Calculated properties

- Magnéli phase Ti₅O₉, Ti-site Mg (site 1 of 6), 1 of 10 replaced: r²SCAN a 5.566 angstrom, lattice parameter b 7.114 angstrom, c-axis lattice parameter 8.444 angstrom, mean distance between the dopant and its 6 nearest neighbours 2.071 angstrom, ΔV_atom/V_atom -0.576 %
- Ga6PAs3Sb2 (C2), In substituting for Ga (next to 2 As, 1 P and 1 Sb), 1 in 24: r²SCAN a 5.805 angstrom, lattice parameter b 17.40 angstrom, c-axis lattice parameter 5.803 angstrom, mean distance between the dopant and its 4 nearest neighbours 2.639 angstrom, ΔV_atom/V_atom 0.939 %
- Sr₂RhPd₃In₄ (C222), In-site Hg (site 2 of 3), 1 of 12 replaced: r²SCAN a 6.459 angstrom, lattice parameter b 6.482 angstrom, c-axis lattice parameter 11.03 angstrom, mean distance between the dopant and its 4 nearest neighbours 2.786 angstrom, ΔV_atom/V_atom -0.054 %
- C15 TiCo₂, Co-site Mo, 1 of 16 replaced: r²SCAN a 6.637 angstrom, mean distance between the dopant and its 6 nearest neighbours 2.363 angstrom, ΔV_atom/V_atom 2.713 %
- MnIr₄Ga₃ (I4/mmm), Mn-site Co, 1 of 4 replaced: r²SCAN a 4.270 angstrom, c-axis lattice parameter 12.09 angstrom, mean distance between the dopant and its 8 nearest neighbours 2.611 angstrom, ΔV_atom/V_atom -0.507 %
- Pb₆S₂Se₃Te (C2/m): r²SCAN a 19.03 angstrom, lattice parameter b 4.366 angstrom, c-axis lattice parameter 8.741 angstrom, conventional unit cell angle β 103.3 degrees
- Te4O9 (R-3), Pt substituting for Te (6-fold site), 1 in 8: r²SCAN+rVV10 a 9.318 angstrom, c-axis lattice parameter 14.17 angstrom, mean distance between the dopant and its 6 nearest neighbours 1.963 angstrom, ΔV_atom/V_atom -1.689 %
- YVO₄ (yttrium orthovanadate) (I4₁/amd), vanadium-site Ni, 1 of 8 replaced: r²SCAN a 7.135 angstrom, c-axis lattice parameter 6.283 angstrom, mean distance between the dopant and its 4 nearest neighbours 1.750 angstrom, ΔV_atom/V_atom 0.150 %
- Ca3SiO5 (P63mc), Ge substituting for Si, 1 in 4: r²SCAN a 7.229 angstrom, c-axis lattice parameter 5.482 angstrom, mean distance between the dopant and its 4 nearest neighbours 1.751 angstrom, ΔV_atom/V_atom 1.312 %
- wurtzite-derived Mg₂PN₃, Mg-site Y, 1 of 16 replaced: HSE06 a 9.797 angstrom, lattice parameter b 5.684 angstrom, c-axis lattice parameter 4.725 angstrom, mean distance between the dopant and its 4 nearest neighbours 2.305 angstrom, ΔV_atom/V_atom 2.021 %
- K₃Ni₂F₇ (I4/mmm): r²SCAN (remark: not the ground state) a 4.009 angstrom, c-axis lattice parameter 21.00 angstrom; vs experiment: a = 4.015, c = 21.073 Å (Sr3Ti2O7 type)
- Y₃ZrIr₈ (Cm), Y-site Hf (next to 12 Ir, 1 Y and 3 Zr), 1 of 9 replaced: PBEsol a 9.113 angstrom, lattice parameter b 5.261 angstrom, c-axis lattice parameter 9.121 angstrom, mean distance between the dopant and its 16 nearest neighbours 3.075 angstrom, ΔV_atom/V_atom -0.488 %
- PbSe (lead selenide) (C2/m): rVV10 a 7.356 angstrom, lattice parameter b 4.250 angstrom, c-axis lattice parameter 8.674 angstrom, ρ 7.313 g/cm^3, average nearest-neighbor distance 2.865 angstrom, Pb–neighbour distance averaged over the 3 closest atoms 2.865 angstrom; vs experiment: PbSe (cubic, Fm-3m): density = 8.15 g/cm³
- ordered In₀.₈Al₀.₂N (R3m), N-site Se (site 5 of 5), 1 of 15 replaced: r²SCAN a 3.498 angstrom, c-axis lattice parameter 43.44 angstrom, mean distance between the dopant and its 4 nearest neighbours 2.572 angstrom, ΔV_atom/V_atom 5.239 %
- beta-germanium nitride (P6₃/m), Ge-site Ti, 1 of 12 replaced: r²SCAN a 8.053 angstrom, c-axis lattice parameter 3.097 angstrom, mean distance between the dopant and its 4 nearest neighbours 1.893 angstrom, ΔV_atom/V_atom 1.179 %
- InGaNSb (Pmn2₁): r²SCAN a 3.862 angstrom, lattice parameter b 6.846 angstrom, c-axis lattice parameter 6.418 angstrom
- In₆AlP₇ (R3m): r²SCAN a 4.132 angstrom, c-axis lattice parameter 70.93 angstrom
- ZrRhPdAu (Pmmm), Pd-site Co, 1 of 8 replaced: r²SCAN a 3.814 angstrom, lattice parameter b 4.025 angstrom, c-axis lattice parameter 4.206 angstrom, mean distance between the dopant and its 12 nearest neighbours 2.798 angstrom, ΔV_atom/V_atom -0.842 %
- Zr₄ZnGa (I422), Ga-site Al, 1 of 4 replaced: r²SCAN a 6.952 angstrom, c-axis lattice parameter 5.015 angstrom, mean distance between the dopant and its 2 nearest neighbours 2.507 angstrom, ΔV_atom/V_atom 0.347 %
- Ca₂MnNi₄Ge₃ (C222), Ca-site Sr, 1 of 6 replaced: PBEsol (remark: not the ground state) a 5.650 angstrom, lattice parameter b 5.653 angstrom, c-axis lattice parameter 9.931 angstrom, mean distance between the dopant and its 16 nearest neighbours 3.146 angstrom, ΔV_atom/V_atom 1.208 %
- Ag₂Sn (P-62m): r²SCAN a 8.161 angstrom, c-axis lattice parameter 3.114 angstrom
- ordered In₀.₁₂₅Ga₀.₈₇₅As (Pm): r²SCAN a 7.016 angstrom, lattice parameter b 4.045 angstrom, c-axis lattice parameter 13.42 angstrom
- ordered Sn₀.₅Si₀.₂₅Ge₀.₂₅O₂ (I-4m2): HSE06 a 6.508 angstrom, c-axis lattice parameter 6.202 angstrom, ρ 5.893 g/cm^3, average nearest-neighbor distance 1.748 angstrom, Sn–neighbour distance averaged over the 4 closest atoms 2.069 angstrom
- ordered Sn₀.₀₆₂₅Si₀.₉₃₇₅ (Pmm2), Si-site B (site 2 of 11), 1 of 30 replaced: r²SCAN a 3.829 angstrom, lattice parameter b 7.731 angstrom, c-axis lattice parameter 11.00 angstrom, mean distance between the dopant and its 4 nearest neighbours 2.094 angstrom, ΔV_atom/V_atom -2.850 %
- rock-salt hafnium nitride, Hf-site Pd, 1 of 16 replaced: r²SCAN a 4.542 angstrom, mean distance between the dopant and its 6 nearest neighbours 2.436 angstrom, ΔV_atom/V_atom 1.122 %
- ordered MoAs₀.₇₅P₀.₂₅ (Pm), As-site Sb (site 1 of 3), 1 of 12 replaced: r²SCAN a 5.978 angstrom, lattice parameter b 3.365 angstrom, c-axis lattice parameter 6.387 angstrom, mean distance between the dopant and its 8 nearest neighbours 2.756 angstrom, ΔV_atom/V_atom 1.424 %
- Mg₃Ir₂CuIn₃ (P-62m), Mg-site Li, 1 of 9 replaced: r²SCAN a 7.629 angstrom, c-axis lattice parameter 3.127 angstrom, mean distance between the dopant and its 13 nearest neighbours 2.966 angstrom, ΔV_atom/V_atom -0.846 %
- Ni3Si (Pm-3m): r²SCAN a 3.465 angstrom, ρ 8.153 g/cm^3, average nearest-neighbor distance 2.450 angstrom, smallest interatomic separation 2.450 angstrom; vs experiment: a = 3.5 Å (L1_2), density = 7.905 g/cm³ (Cu3Au type)
- Y₂Pd₆B (Fm-3m), Pd-site Co, 1 of 24 replaced: r²SCAN a 8.324 angstrom, average nearest-neighbor distance at the doped site 1.914 angstrom, ΔV_atom/V_atom -1.062 %
- La₃Pd₄Ge₄ (C2/m), Ge-site As (5-fold site), 1 of 12 replaced: PBEsol a 6.013 angstrom, lattice parameter b 25.17 angstrom, c-axis lattice parameter 4.151 angstrom, mean distance between the dopant and its 5 nearest neighbours 2.548 angstrom, ΔV_atom/V_atom 0.050 %
- scheelite-type strontium molybdate, Sr-site K, 1 of 8 replaced: r²SCAN a 5.431 angstrom, c-axis lattice parameter 12.02 angstrom, mean distance between the dopant and its 8 nearest neighbours 2.702 angstrom, ΔV_atom/V_atom 1.036 %
- Sr₂Au₆Ge₃ (P31m), Au-site Zn (3-fold site), 1 of 18 replaced: r²SCAN a 7.855 angstrom, c-axis lattice parameter 4.524 angstrom, mean distance between the dopant and its 3 nearest neighbours 2.677 angstrom, ΔV_atom/V_atom -0.081 %